According to optPBE-vdW, V3MnGa2C2 (space group P-3m1) (P-3m1 ordered phase, 0% dissimilar pairs) (remark: doubtful: it includes the strain energy of another functional's geometry) has an energy relative to the P3m1 order of -13.83 meV/atom.
At the r2SCAN+rVV10 level, TiAlN2 (space group Cm) (remark: doubtful: it includes the strain energy of another functional's geometry) shows an energy relative to the P3m1 order of -84.58 meV/atom.